Computed values

monoclinic CdFe15Ge7O32Ti in Cm, monoclinic | HSE (remark: the magnetic order is undecided) | magnetic moment 0.07 μB/atom
orthorhombic Si (elemental silicon) in Pnna, orthorhombic | r²SCAN | magnetic moment 0.00 μB/atom
orthorhombic AsCu3MoSe3 in Cmc21, orthorhombic | r²SCAN | magnetic moment 0.00 μB/atom
monoclinic O6PoSr3 in P21/c, monoclinic | r²SCAN | magnetic moment 0.00 μB/atom
orthorhombic As2Ga4Ni5 in Immm, orthorhombic | r²SCAN | magnetic moment 0.00 μB/atom
orthorhombic IrTi in Cmcm, orthorhombic | r²SCAN | magnetic moment 0.00 μB/atom
Tl3BiI6 in P21/c | r2SCAN+rVV10 | magnetic moment 0.00 μB/atom
Lu2Ni2O7 in Imma | r2SCAN+U | magnetic moment 0.00 μB/atom
CuHgBe2AlTe5 in C222 | SCAN | magnetic moment 0.00 μB/atom
trigonal AsS36Ti19 in P-3m1, trigonal | r²SCAN | magnetic moment 0.00 μB/atom
rhombohedral ClGaS in R3m, rhombohedral | r2SCAN+rVV10 | magnetic moment 0.00 μB/atom
trigonal ClF2Gd2O3Y in P-3m1, trigonal | r2SCAN+rVV10 | magnetic moment 0.00 μB/atom